DFT results

compound & functional & energy relative to the starting structure [eV] \\
\hline
Si: the Si(001) surface with 1 B and 1 C added, structure d0d711 & PBEsol & -0.25 \\